Simulation summary

clean Cu(100) surface, surface Cu atom (bonded to 8 Cu, and to As of the adsorbate; 0.1 Å above the adsorbate-free surface's top heavy atom) beside intact adsorbed AsH3, 0.99 nm⁻² coverage; PBEsol ΔSCF on r2SCAN+rVV10 geometries (remark: its lab check passed, but had no case like this); core-level Cu 2p3/2 binding energy (from the Fermi level, calibrated to one measured line): 932.85 eV; core-level Cu 2p3/2 binding-energy shift (relative to the substrate's own line): 0.04 eV